Simulation summary

With BLYP, we obtain for cubic perovskite PbSnO3 (at 3 GPa) a mean electron mass of 0.22 electron masses.